Formula; Space group; Functional; Specific surface energy [J/m²]
(0 1 0)-oriented LaCoSi2 surface; Cmcm; r²SCAN; 1.40
(1 1 0)-oriented Sr2Pd2In surface; C2/c; r²SCAN; 0.74